Computed values

| Crystal | Space group | System | Method | Defect formation energy [eV] |
|---|---|---|---|---|
| Sn$_4$Si$_3$Ge$_5$ | P3m1 | neutral V$_{Ge}$ (next to 3 Si and 1 Sn), pure-element reservoirs, 36-atom supercell | GGA-PBEsol | 1.5 |